DFT results

HNEtMe adsorbed on bare W(110), molecularly adsorbed at 0.88 per nm² by rev-vdW-DF2 => shortest N_ads–W_surf bond distance 2.33 angstrom
NH₃ adsorbate on the W-terminated face of bare WC(0001), molecularly adsorbed at 1.14 per nm² by rev-vdW-DF2 => shortest N_ads–W_surf bond distance 2.29 angstrom
aniline adsorbed on bare monoclinic WO3(001), coverage 0.92 per nm², intact by r²SCAN+rVV10 => shortest N_ads–W_surf bond distance 2.38 angstrom, shortest donor-H-to-acceptor distance in N-H···O hydrogen bonds from the adsorbate 2.07 angstrom, largest change in C-N bond length on adsorption 0.051 angstrom, largest change in N-H bond length on adsorption 0.014 angstrom, largest Δr(C–C) upon adsorption -0.010 angstrom